Calculated properties

* thermal Ru ALD (precursor: Ru(acac)2(CO)2, reactant: Si2H6, substrate: Ru(10-11)), doses: 10 Pa for 2 s then 100 Pa for 10 s, with 5 s purges, acac: acetylacetonate: a mean-field microkinetic model on rev-vdW-DF2 (worse than guessing on published processes) (remark: this model missed its lab check; the precursor already loosens a ligand as it lands; the model has no sink for the precursor's carbon, so any that stays limits growth; no growth of Ru, with solid Ru2Si3 favoured; that may be false, as this functional puts deposition too far uphill) net Ru growth per cycle at 200 °C 0.00 atoms/nm², net Ru growth per cycle at 300 °C 0.00 atoms/nm², net Ru growth per cycle at 400 °C 0.00 atoms/nm²